| Formula | Symmetry | Theory | Average Br-site bond length (3 nearest neighbors) [Å] |
|---|---|---|---|
| LiBiBr4 | C2/m | PBE+D3(BJ) | 2.823 |
| FeNiBr4 | C2/m | rev-vdW-DF2 | 2.571 |
| PbSnBr4 | C2/m | rev-vdW-DF2 | 3.036 |